Q: What does DFT (LDA) give for Cd1 Pb1 Se4 Sn2 [Imma] (remark: doubtful: it includes the strain energy of another functional's geometry)?
A: The formation energy from the elements is -0.44 eV per atom.

Q: What does DFT (LDA) give for Ge2 Sb1 Se1 Te2 [Pm] (remark: doubtful: it includes the strain energy of another functional's geometry)?
A: The formation energy from the elements is -0.02 eV per atom.